We ran GGA-PBE on an atomically thin sheet of ordered Sn0.75Ge0.25Se [Cm] (number of layers: 2) (remark: doubtful) and found that its EA is 3.45 eV.
We ran GGA-PBE on an atomically thin sheet of ordered WTe0.25S1.75 (remark: doubtful) and found that its ionization energy is 5.52 eV.
When an oxygen substitutional on nitrogen (O_N) (next to 4 Sc) in In1 N3 Sc2 [P3m1] (16.7% O-doped) is calculated with TPSS (remark: doubtful: the moment doesn't fit the electron count, so bands are partly filled on this k-mesh), the net μ_spin per cell is 0.750 Bohr magnetons and the largest on-site spin moment is 0.268 Bohr magnetons.
When an antimony substitutional on silicon (Sb_Si) (site 7 of 8) in C1 Ge1 Si4 [Pm] (1/24 substitution) is calculated with GGA-PBE (remark: doubtful: it includes the strain energy of another functional's geometry), the energy of substitution is -0.06 eV.